At the r2SCAN level, Er on Al's site in InAl7N8 in Cm (an ordered alloy, on the 2a site with 4 N neighbours at a mean 1.91 Å) shows a nearest-neighbor Er-N distance (charge state +1) of 2.15 Å and a displacement of Er from the lattice site in charge state +1 of 0.08 Å.